- interstitial H in amorphous InGaZnO4 of low density (5.24 g/cm³), 168-atom sample no. 1: HISS + transition-state theory with r²SCAN prefactors (remark: a learned potential made the glass; the activation energy is too high, to judge by measurements) lg(D / cm² s⁻¹) at 100 °C for q = +1 -16.7, lg(D / cm² s⁻¹) at 200 °C for q = +1 -13.3
- H interstitial in amorphous In-Sn-Zn-O (In:Sn:Zn = 1:1:1), averaged over samples: HSE06 (relaxed in HSE06) + transition-state theory with r²SCAN prefactors (remark: a learned potential made the glass; the activation energy is too high, to judge by measurements on In-Ga-Zn oxides) log10 D (cm²/s) at 100 °C, E<sub>F</sub> at the CBM, with trapping in charge state -1 -19.3, log10 D (cm²/s) at 200 °C, E<sub>F</sub> at the CBM, with trapping in charge state -1 -15.6, log10 D (cm²/s) at 300 °C, E<sub>F</sub> at the CBM, with trapping in charge state -1 -13.2, log10 D (cm²/s) at 400 °C, E<sub>F</sub> at the CBM, with trapping in charge state -1 -11.5
- interstitial H in amorphous In-W oxide (In:W = 5:1), 165-atom sample no. 1: r²SCAN + transition-state theory (remark: a learned potential made the glass; the activation energy is too high, to judge by measurements on In-Ga-Zn oxides) lg(D / cm² s⁻¹) at 100 °C for q = +1 -19.2, lg(D / cm² s⁻¹) at 200 °C for q = +1 -15.3, lg(D / cm² s⁻¹) at 300 °C for q = +1 -12.8, lg(D / cm² s⁻¹) at 400 °C for q = +1 -11.1
- H interstitial in amorphous In-Ga-Zn-O (In:Ga:Zn = 2:1:3), number of atoms: 162, sample index: 7: DD-PBE0 + transition-state theory with r²SCAN prefactors (remark: a learned potential made the glass; the activation energy is too high, to judge by measurements) lg(D / cm² s⁻¹) at 100 °C for q = +1 -17.3, lg(D / cm² s⁻¹) at 200 °C for q = +1 -14.0, lg(D / cm² s⁻¹) at 300 °C for q = +1 -11.9
- interstitial H in amorphous In-Ga-Zn oxide (In:Ga:Zn = 2:1:2), 161-atom sample no. 5: r²SCAN + transition-state theory (remark: a learned potential made the glass; the activation energy is too high, to judge by measurements) lg(D / cm² s⁻¹) at 100 °C for q = +1 -20.2, lg(D / cm² s⁻¹) at 200 °C for q = +1 -16.3
- H interstitial in amorphous Sn-Zn-O (Sn:Zn = 1:2), averaged over samples: HSE06 (relaxed in HSE06) + transition-state theory with r²SCAN prefactors (remark: a learned potential made the glass; the activation energy is too high, to judge by measurements on In-Ga-Zn oxides) lg(D / cm² s⁻¹) at 100 °C for q = +1 -16.6, lg(D / cm² s⁻¹) at 200 °C for q = +1 -13.4, lg(D / cm² s⁻¹) at 300 °C for q = +1 -11.3, lg(D / cm² s⁻¹) at 400 °C for q = +1 -9.9
- interstitial H in amorphous In-Sn-Zn oxide (In:Sn:Zn = 4:1:1), 150-atom sample no. 6: HISS + transition-state theory with r²SCAN prefactors (remark: a learned potential made the glass; the activation energy is too high, to judge by measurements on In-Ga-Zn oxides) lg(D / cm² s⁻¹) at 100 °C for q = +1 -22.9, lg(D / cm² s⁻¹) at 200 °C for q = +1 -18.1, lg(D / cm² s⁻¹) at 300 °C for q = +1 -15.0, lg(D / cm² s⁻¹) at 400 °C for q = +1 -12.8
- H interstitial in amorphous Ga-Zn-O (Ga:Zn = 5:1), number of atoms: 174, sample index: 6: HSE06 + transition-state theory with r²SCAN prefactors (remark: a learned potential made the glass; the activation energy is too high, to judge by measurements) log10 D (cm²/s) at 100 °C, E<sub>F</sub> at the CBM, with trapping in charge state -1 -24.4, log10 D (cm²/s) at 200 °C, E<sub>F</sub> at the CBM, with trapping in charge state -1 -19.4, log10 D (cm²/s) at 300 °C, E<sub>F</sub> at the CBM, with trapping in charge state -1 -16.1